compound  symmetry  case  measured  method  remark  result
tetragonal LuNbS4 (lutetium niobium sulfide)  I-4m2  at p = 3 GPa  -  LDA  doubtful  density of states within about 0.2 eV of the Fermi level 0.161 states/eV per atom
tetragonal Ta-W-Ru-Co compound TaWRu3Co3  P4mm  ε_biax = +1.5% in the (001) plane, all other strains zero  -  revTPSS  -  density of states within about 0.2 eV of the Fermi level 0.865 states/eV per atom; energy relative to the unstrained cell 11.42 meV/atom; mean in-plane stress, positive in tension 9.380 GPa
SrRuPt  Imma  on the lattice of SrFePt  -  PBE  -  density of states within about 0.2 eV of the Fermi level 0.870 states/eV per atom
tetragonal Sr2TiRuO6 (strontium titanium ruthenium oxide)  I4/m  under uniaxial strain of +1.5% in the [001] direction  -  r2SCAN  -  density of states within about 0.2 eV of the Fermi level 0.214 states/eV per atom; spin polarisation near the Fermi level -100 %; largest spin moment on one atom 1.464 μB; energy relative to the unstrained cell 1.963 meV/atom; uniaxial stress, positive in tension 3.678 GPa
rhombohedral Ta3Nb3Ge2 (tantalum niobium germanide)  R32  under uniaxial strain of +0.75% in the [0001] direction  -  PBEsol  -  density of states within about 0.2 eV of the Fermi level 1.211 states/eV per atom; energy relative to the unstrained cell 0.416 meV/atom; uniaxial stress, positive in tension 1.219 GPa
tetragonal Fe-Ru compound FeRu  P4/mmm  +1% [100] uniaxial strain, lateral dimensions fixed  -  PBE  doubtful  density of states within about 0.2 eV of the Fermi level 1.443 states/eV per atom; mean Fermi velocity 4.213 10⁵ m/s; energy relative to the unstrained cell 1.971 meV/atom; uniaxial stress, positive in tension 4.139 GPa
rhombohedral CrTiCN  R3m  (0001) biaxial strain, ε = -3%  -  PBEsol  -  density of states within about 0.2 eV of the Fermi level 0.702 states/eV per atom; mean Fermi velocity 2.203 10⁵ m/s; spin polarisation near the Fermi level 40.75 %; energy relative to the unstrained cell 22.75 meV/atom; mean in-plane stress, positive in tension -15.38 GPa
cubic Fe  Fm-3m  -  -  PBE  doubtful  density of states within about 0.2 eV of the Fermi level 1.611 states/eV per atom; mean Fermi velocity 3.752 10⁵ m/s
MnV  Pm-3m  -  -  PBE  -  density of states within about 0.2 eV of the Fermi level 0.377 states/eV per atom; mean Fermi velocity 4.761 10⁵ m/s
tetragonal Mo-Nb-Co compound MoNbCo6  P4/mmm  -  -  LAK  -  density of states within about 0.2 eV of the Fermi level 0.779 states/eV per atom
cubic Pt-Be-Ga compound Pt2BeGa  Fm-3m  -  -  LDA  -  density of states within about 0.2 eV of the Fermi level 0.463 states/eV per atom; mean Fermi velocity 7.137 10⁵ m/s
zincblende NbN  -  -  -  revTPSS  -  density of states within about 0.2 eV of the Fermi level 0.708 states/eV per atom; mean Fermi velocity 3.595 10⁵ m/s; energy relative to the rocksalt structure 366.0 meV/atom
monoclinic Ir3Te5Se  Cm  (010) biaxial strain, ε = +1.6%  -  LAK  -  density of states within about 0.2 eV of the Fermi level 0.192 states/eV per atom; energy relative to the unstrained cell 6.564 meV/atom; mean in-plane stress, positive in tension 2.638 GPa
NaCl-type HfB  -  -  -  PBE  -  density of states within about 0.2 eV of the Fermi level 0.556 states/eV per atom; mean Fermi velocity 6.755 10⁵ m/s
trigonal ReVS2Se2  P3m1  -  -  r²SCAN+rVV10  -  density of states within about 0.2 eV of the Fermi level 0.850 states/eV per atom
orthorhombic IrMoO5 (iridium molybdenum oxide)  Amm2  -  -  PBEsol  -  density of states within about 0.2 eV of the Fermi level 0.267 states/eV per atom
rhombohedral Sc2TeSe  R-3m  -  -  r2SCAN  -  density of states within about 0.2 eV of the Fermi level 0.531 states/eV per atom
TaIrCo2  P4/mmm  -  -  PBEsol  -  density of states within about 0.2 eV of the Fermi level 0.812 states/eV per atom; mean Fermi velocity 3.121 10⁵ m/s
tetragonal Hf2Nb2CrN5 (hafnium niobium chromium nitride)  I4/mmm  (001) biaxial strain, ε = +1.2%  -  PBEsol  -  density of states within about 0.2 eV of the Fermi level 0.432 states/eV per atom; spin polarisation near the Fermi level 6.82 %; largest spin moment on one atom 2.464 μB; energy relative to the unstrained cell 5.456 meV/atom; mean in-plane stress, positive in tension 6.942 GPa
tetrataenite (NiFe)  -  at p = 3 GPa  Fe0.5Ni0.5 (alloy, Fm-3m) at ambient pressure: ordered moment = 2.6 μB (for Fe, neutron diffraction and magnetometry)  PBEsol  -  density of states within about 0.2 eV of the Fermi level 0.635 states/eV per atom; mean Fermi velocity 4.555 10⁵ m/s; spin polarisation near the Fermi level -27.71 %; largest spin moment on one atom 2.504 μB
trigonal VFeC (vanadium iron carbide)  P3m1  under uniaxial strain of +1.6% in the [0001] direction  -  PBEsol  -  density of states within about 0.2 eV of the Fermi level 0.935 states/eV per atom; mean Fermi velocity 2.331 10⁵ m/s; spin polarisation near the Fermi level 15.52 %; largest spin moment on one atom 0.981 μB; energy relative to the unstrained cell 2.194 meV/atom
hexagonal TaMoS2Se2  P-6m2  -  -  r2SCAN  -  density of states within about 0.2 eV of the Fermi level 0.418 states/eV per atom
orthorhombic Re-Fe-Cu compound Re2FeCu  Pmm2  under uniaxial strain of -3.6% in the [001] direction  -  PBE  -  density of states within about 0.2 eV of the Fermi level 0.804 states/eV per atom; mean Fermi velocity 3.564 10⁵ m/s; spin polarisation near the Fermi level -4.57 %; largest spin moment on one atom 1.564 μB; energy relative to the unstrained cell 16.89 meV/atom; uniaxial stress, positive in tension -10.26 GPa
orthorhombic W-Mo compound W5Mo2  Fmmm  under uniaxial strain of +2.4% in the [010] direction  -  r2SCAN  -  density of states within about 0.2 eV of the Fermi level 0.469 states/eV per atom; energy relative to the unstrained cell 10.39 meV/atom; uniaxial stress, positive in tension 8.804 GPa
MoPtNiAl3  Amm2  -2.4% uniaxial strain along [100]  -  PBEsol  -  density of states within about 0.2 eV of the Fermi level 0.736 states/eV per atom; energy relative to the unstrained cell 1.517 meV/atom; uniaxial stress, positive in tension -1.005 GPa
monoclinic Pt2Ni2SiGe3  Pm  -  -  RPBE  -  density of states within about 0.2 eV of the Fermi level 0.320 states/eV per atom
Ti2WCu3  P3m1  at 15 GPa  -  PBEsol  -  density of states within about 0.2 eV of the Fermi level 0.929 states/eV per atom
trigonal SnReSe4 (tin rhenium selenide)  P-3m1  -  -  PBE  -  density of states within about 0.2 eV of the Fermi level 0.445 states/eV per atom; spin polarisation near the Fermi level 57.64 %; largest spin moment on one atom 0.837 μB
orthorhombic PtNiGe2 (platinum nickel germanide)  Pmn2_1  -  -  PBEsol  -  density of states within about 0.2 eV of the Fermi level 0.303 states/eV per atom
monoclinic NbTi3Si3Ge  Pm  under uniaxial strain of -1% in the [100] direction  -  PBE  -  density of states within about 0.2 eV of the Fermi level 0.579 states/eV per atom
alpha-Ti  P6_3/mmc  (10-10) biaxial strain, ε = -2.4%  -  LDA  -  density of states within about 0.2 eV of the Fermi level 1.139 states/eV per atom; mean Fermi velocity 2.513 10⁵ m/s; energy relative to the unstrained cell 12.69 meV/atom; mean in-plane stress, positive in tension -4.176 GPa
rammelsbergite (NiAs2)  Pnnm  -  -  SCAN  -  density of states within about 0.2 eV of the Fermi level 0.359 states/eV per atom